First-principles data

Within r2SCAN meta-GGA, hexagonal Ti4AuGeC2 [P-6m2, no. 187] is found to have a mean Bader charge (Ti) of 1.56 e, a mean Bader charge (Au) of -1.13 e, a mean Bader charge (Ge) of -1.02 e and a mean Bader charge (C) of -2.05 e.